PBEsol run on CoNi2Cu in P4/mmm, neutral Co-on-Cu antisite, 32-atom cell finished: density of states N(E) averaged over approximately E_F ± 0.4 eV = 1.011 states/eV per atom, spin polarization near E_F = -60.00 %, net spin magnetisation per cell = 23.95 Bohr magnetons, maximum site-projected spin moment = 1.763 Bohr magnetons
rev-vdW-DF2 run on InZnHf4C2 in P-6m2, Cd-on-In substitution (Cd(In)), 1-in-4 replacement finished: density of states N(E) averaged over approximately E_F ± 0.4 eV = 0.518 states/eV per atom
SG4 run on Cr3W13 in Amm2, Ti-on-W substitution (Ti(W)) (site 2 of 7), 1-in-26 replacement finished: density of states N(E) averaged over approximately E_F ± 0.4 eV = 0.546 states/eV per atom
HSE06 run on SnPt6Ba2Ge in C2/m, neutral native Ge interstitial (Ge(i)), 30-site supercell finished: density of states N(E) averaged over approximately E_F ± 0.4 eV = 0.330 states/eV per atom
optB86b-vdW run on GeSiCSn in Cm, In substituting for Ge (site 1 of 3), 1 in 6 finished: density of states N(E) averaged over approximately E_F ± 0.4 eV = 0.129 states/eV per atom
EV93 run on Co2ZrY in P4/mmm, W-on-Zr substitution (W(Zr)), 1-in-8 replacement finished: density of states N(E) averaged over approximately E_F ± 0.4 eV = 0.605 states/eV per atom, spin polarization near E_F = 27.89 %, net spin magnetisation per cell = 12.17 Bohr magnetons, maximum site-projected spin moment = 1.157 Bohr magnetons
HSE06 run on Sc4GeTe3 in Cmmm, Sb-on-Ge substitution (Sb(Ge)), 1-in-4 replacement finished: density of states N(E) averaged over approximately E_F ± 0.4 eV = 0.400 states/eV per atom
PBEsol run on Cr3Nb2Si in R-3m, neutral Cr vacancy (V(Cr)), 24-site supercell finished: density of states N(E) averaged over approximately E_F ± 0.4 eV = 0.806 states/eV per atom
AM05 run on MgTiZn6 in P4/mmm finished: density of states N(E) averaged over approximately E_F ± 0.4 eV = 0.544 states/eV per atom
HSE06 run on Sn2GeSi9 in P3m1, Ga-on-Ge substitution (Ga(Ge)), 1-in-4 replacement finished: density of states N(E) averaged over approximately E_F ± 0.4 eV = 0.058 states/eV per atom
PBEsol run on Sc4YO in Cmcm, In-on-Y substitution (In(Y)), 1-in-4 replacement (remark: doubtful: it relaxed to a cell whose proportions differ from the given one's by over 8%) finished: density of states N(E) averaged over approximately E_F ± 0.4 eV = 1.094 states/eV per atom
HSE06 run on BiAlS2 in P-1 finished: density of states N(E) averaged over approximately E_F ± 0.4 eV = 0.099 states/eV per atom
r²SCAN+rVV10 run on WVGeSi3 in Amm2 finished: density of states N(E) averaged over approximately E_F ± 0.4 eV = 0.312 states/eV per atom
MGGAC run on AuIrY2C in P4/mmm, Ni-on-Au substitution (Ni(Au)), 12.5% Ni doping finished: density of states N(E) averaged over approximately E_F ± 0.4 eV = 0.360 states/eV per atom
mBEEF run on Al6N4PSb in Cm, neutral Al vacancy (V(Al)) (site 1 of 6), 24-site supercell finished: density of states N(E) averaged over approximately E_F ± 0.4 eV = 0.052 states/eV per atom
MVS run on Zn4CuSc5 in P4/mmm, neutral Sc vacancy (V(Sc)) (site 1 of 3), 40-site supercell finished: density of states N(E) averaged over approximately E_F ± 0.4 eV = 0.698 states/eV per atom
r2SCAN run on ordered Sn1.5Ge3.5C in Cm, Sb-on-Sn substitution (Sb(Sn)) (site 1 of 3), 1-in-9 replacement finished: density of states N(E) averaged over approximately E_F ± 0.4 eV = 0.160 states/eV per atom
LDA run on Ni2PdIrSi2 in P4mm, neutral Pd-on-Ir antisite defect (Pd(Ir)), 24-site supercell finished: density of states N(E) averaged over approximately E_F ± 0.4 eV = 0.319 states/eV per atom
rev-vdW-DF2 run on Sn3Ta2SSe9 in P3m1, neutral Ta vacancy (V(Ta)) (site 1 of 2), 45-site supercell finished: density of states N(E) averaged over approximately E_F ± 0.4 eV = 0.315 states/eV per atom
r²SCAN+rVV10 run on GaNi14Ta in P4/mmm finished: density of states N(E) averaged over approximately E_F ± 0.4 eV = 0.957 states/eV per atom, spin polarization near E_F = -65.72 %, maximum site-projected spin moment = 0.976 Bohr magnetons
r2SCAN run on Sn2Cu3Ni6Sb in P-3m1, Au-on-Ni substitution (Au(Ni)) (next to 4 Cu, 1 Sb and 3 Sn), 1-in-24 replacement finished: density of states N(E) averaged over approximately E_F ± 0.4 eV = 0.510 states/eV per atom
PBEsol run on Bi2NiO6 in P42/mnm finished: density of states N(E) averaged over approximately E_F ± 0.4 eV = 0.374 states/eV per atom, spin polarization near E_F = 22.54 %
PBEsol run on MnRhSi in Pnma, Au substituting for Rh, 1 in 8 finished: density of states N(E) averaged over approximately E_F ± 0.4 eV = 0.575 states/eV per atom, spin polarization near E_F = -31.66 %, net spin magnetisation per cell = 25.66 Bohr magnetons, maximum site-projected spin moment = 3.245 Bohr magnetons
HISS run on Ti4O5 in I4/m, H substituting for O (4-fold site), 1 in 20 finished: density of states N(E) averaged over approximately E_F ± 0.4 eV = 0.182 states/eV per atom